Computed values

## a-InGaZnO (In:Ga:Zn = 1:4:1), Ga atom (bonded to 5 O; to 6 O without the defect; 2.36 Å from the defect) at an O vacancy (charge 0; the missing O was bonded to 1 In, 1 Ga and 2 Zn; nearest metals Zn at 1.7 Å, In at 1.7 Å, Zn at 1.8 Å, Ga at 2.4 Å and Ga at 3.6 Å)
HSE06 on r2SCAN geometries results
remark: such values missed their lab check; a learned potential made the glass
gallium-71 quadrupolar coupling C_Q: -13.8 MHz

## amorphous In-Ga-Zn oxide (In:Ga:Zn = 2:3:1), Ga atom (bonded to 4 O; 3.97 Å from the defect) at interstitial H (charge -1; as H on metal; nearest metals Zn at 1.6 Å, Zn at 1.8 Å, In at 2.6 Å, Ga at 3.1 Å and Ga at 3.4 Å)
HSE06 on r2SCAN geometries results
remark: such values missed their lab check; a learned potential made the glass; usually not the lowest form at this charge; includes a lasting rearrangement of the glass
gallium-71 quadrupolar coupling C_Q: 14.1 MHz

## amorphous In-Ga-Zn oxide (In:Ga:Zn = 1:3:6), Ga atom (bonded to 4 O at 1.81 to 1.90 Å), defect-free, quenched sample 5
r2SCAN results
remark: such values missed their lab check; a learned potential made the glass
gallium-71 quadrupolar coupling C_Q: -10.3 MHz
η_Q: 0.28

## am-Ga2O3, Ga atom (bonded to 4 O at 1.82 to 1.89 Å) (the 4th highest in coupling of 4 such), sample 8, generated by quenching, no defect introduced
HSE06 on r2SCAN geometries results
remark: such values missed their lab check; a learned potential made the glass
gallium-71 quadrupolar coupling C_Q: -23.6 MHz

## amorphous Ga-Zn mixed oxide with a molar Ga-to-Zn ratio of 1:1, Ga atom (bonded to 4 O; 3.80 Å from the defect) at interstitial H (charge -1; as a hydroxyl; nearest metals Zn at 2.2 Å, Zn at 2.5 Å, Ga at 2.7 Å, Ga at 2.8 Å and Ga at 3.0 Å)
r2SCAN results
remark: such values missed their lab check; a learned potential made the glass; metals trap two of the electrons
gallium-71 quadrupolar coupling C_Q: 22.2 MHz
η_Q: 0.68

## amorphous In-Ga oxide (In:Ga = 1:2), Ga atom (bonded to 4 O; 2.51 Å from the defect) at interstitial H (charge -1; as a hydroxyl; nearest metals Ga at 2.5 Å, In at 2.7 Å, Ga at 2.8 Å, Ga at 3.0 Å and In at 3.1 Å)
LAK on r2SCAN geometries results
remark: such values missed their lab check; a learned potential made the glass; metals trap two of the electrons, and in HSE06 such forms are almost never as stable as charge +1; the sign means little, as η is near 1
gallium-71 quadrupolar coupling C_Q: -8.2 MHz

## amorphous In-Ga mixed oxide with a molar In-to-Ga ratio of 1:5, Ga atom (bonded to 4 O; to 5 O without the defect; 2.47 Å from the defect) at an O vacancy holding one H (charge +1; as H on metal; the missing O was bonded to 4 Ga; nearest metals Ga at 1.9 Å, Ga at 2.1 Å, Ga at 2.5 Å, Ga at 2.7 Å and Ga at 3.0 Å)
r2SCAN results
remark: such values missed their lab check; a learned potential made the glass; the structure isn't a minimum in HSE06; includes a lasting rearrangement of the glass
gallium-71 quadrupolar coupling C_Q: 11.5 MHz
η_Q: 0.71

## a-InGaZnO (In:Ga:Zn = 1:2:1), Ga atom (bonded to 4 O; 3.57 Å from the defect) at an O vacancy (charge +2; the missing O was bonded to 1 In and 2 Ga; nearest metals Ga at 2.1 Å, Ga at 2.3 Å, In at 3.2 Å, In at 3.4 Å and Ga at 3.5 Å)
LAK on r2SCAN geometries results
remark: such values missed their lab check; a learned potential made the glass; the structure isn't a minimum in HSE06; includes a lasting rearrangement of the glass
gallium-71 quadrupolar coupling C_Q: -9.4 MHz

## amorphous Ga-Zn mixed oxide with a molar Ga-to-Zn ratio of 1:2, Ga atom (bonded to 4 O; 3.23 Å from the defect) at interstitial H (charge -1; as a hydroxyl; nearest metals Zn at 2.4 Å, Zn at 2.5 Å, Zn at 2.6 Å, Zn at 2.6 Å and Ga at 3.2 Å)
HSE06 on r2SCAN geometries results
remark: such values missed their lab check; a learned potential made the glass; metals trap two of the electrons, and in HSE06 such forms are almost never as stable as charge +1; includes a lasting rearrangement of the glass; the sign means little, as η is near 1
gallium-71 quadrupolar coupling C_Q: -12.7 MHz

## amorphous Ga-Zn mixed oxide with a molar Ga-to-Zn ratio of 5:1, Ga atom (bonded to 4 O at 1.80 to 1.88 Å), sample 8, generated by quenching, no defect introduced
HSE06 on r2SCAN geometries results
remark: such values missed their lab check; a learned potential made the glass
gallium-71 quadrupolar coupling C_Q: 21.6 MHz

## amorphous In-Ga oxide (In:Ga = 3:1), Ga atom (bonded to 4 O at 1.81 to 1.86 Å) (the 3rd highest in coupling of 3 such), defect-free, quenched sample 7
r2SCAN results
remark: such values missed their lab check; a learned potential made the glass
gallium-71 quadrupolar coupling C_Q: -11.8 MHz
η_Q: 0.41

## amorphous Ga-Zn mixed oxide with a molar Ga-to-Zn ratio of 2:1, Ga atom (bonded to 4 O; 3.08 Å from the defect) at an O vacancy holding one H (charge +1; as H on metal; the missing O was bonded to 2 Ga and 1 Zn; nearest metals Ga at 1.7 Å, Zn at 2.0 Å, Ga at 2.5 Å, Zn at 2.9 Å and Ga at 3.1 Å)
LAK on r2SCAN geometries results
remark: such values missed their lab check; a learned potential made the glass; includes a lasting rearrangement of the glass; the sign means little, as η is near 1
gallium-71 quadrupolar coupling C_Q: 10.1 MHz

## a-InGaZnO (In:Ga:Zn = 1:3:2), Ga atom (bonded to 4 O; 3.92 Å from the defect) at an O vacancy (charge 0; the missing O was bonded to 1 In, 1 Ga and 2 Zn; nearest metals In at 1.5 Å, Zn at 1.8 Å, Ga at 2.0 Å, Zn at 2.5 Å and Ga at 3.6 Å)
LAK on r2SCAN geometries results
remark: such values missed their lab check; a learned potential made the glass
gallium-71 quadrupolar coupling C_Q: 18.6 MHz

## a-InGaZnO (In:Ga:Zn = 10:1:1), Ga atom (bonded to 4 O; 3.32 Å from the defect) at interstitial H (charge -1; as H on metal; nearest metals In at 1.8 Å, Zn at 2.7 Å, In at 2.9 Å, In at 3.3 Å and Ga at 3.3 Å)
HSE06 on r2SCAN geometries results
remark: such values missed their lab check; a learned potential made the glass; the structure isn't a minimum in HSE06; usually not the lowest form at this charge
gallium-71 quadrupolar coupling C_Q: 13.4 MHz

## amorphous In-Ga mixed oxide with a molar In-to-Ga ratio of 1:1, Ga atom (bonded to 4 O; 3.76 Å from the defect) at interstitial H (charge -1; as a hydroxyl; nearest metals Ga at 2.3 Å, In at 2.6 Å, In at 2.7 Å, Ga at 2.7 Å and Ga at 2.7 Å)
HSE06 on r2SCAN geometries results
remark: such values missed their lab check; a learned potential made the glass; metals trap two of the electrons, and in HSE06 such forms are almost never as stable as charge +1; includes a lasting rearrangement of the glass; the sign means little, as η is near 1
gallium-71 quadrupolar coupling C_Q: 10.9 MHz

## a-InGaZnO (In:Ga:Zn = 1:1:2), Ga atom (bonded to 4 O at 1.80 to 1.91 Å), sample 7, generated by quenching, no defect introduced
r2SCAN results
remark: such values missed their lab check; a learned potential made the glass; the sign means little, as η is near 1
gallium-71 quadrupolar coupling C_Q: -18.7 MHz
η_Q: 0.96

## amorphous In-Ga-Zn oxide (In:Ga:Zn = 4:1:1), Ga atom (bonded to 5 O; 2.79 Å from the defect) at interstitial H (charge -1; as H on metal; nearest metals Zn at 1.6 Å, In at 1.9 Å, Ga at 2.8 Å, In at 2.9 Å and Ga at 3.0 Å)
LAK on r2SCAN geometries results
remark: such values missed their lab check; a learned potential made the glass; usually not the lowest form at this charge; includes a lasting rearrangement of the glass
gallium-71 quadrupolar coupling C_Q: -16.2 MHz

## amorphous In-Ga oxide (In:Ga = 2:1), Ga atom (bonded to 4 O at 1.82 to 1.92 Å), defect-free, quenched sample 3
HSE06 on r2SCAN geometries results
remark: such values missed their lab check; a learned potential made the glass
gallium-71 quadrupolar coupling C_Q: 21.4 MHz

## a-InGaZnO (In:Ga:Zn = 1:1:4), Ga atom (bonded to 4 O at 1.81 to 1.87 Å), sample 6, generated by quenching, no defect introduced
r2SCAN results
remark: such values missed their lab check; a learned potential made the glass
gallium-71 quadrupolar coupling C_Q: 11.5 MHz
η_Q: 0.60

## a-InGaZnO (In:Ga:Zn = 3:2:1), Ga atom (bonded to 5 O; 2.84 Å from the defect) at interstitial H (charge -1; as H on metal; nearest metals Ga at 1.7 Å, Ga at 1.9 Å, Ga at 2.8 Å, Ga at 2.9 Å and In at 3.3 Å)
HSE06 on r2SCAN geometries results
remark: such values missed their lab check; a learned potential made the glass; usually not the lowest form at this charge
gallium-71 quadrupolar coupling C_Q: 14.1 MHz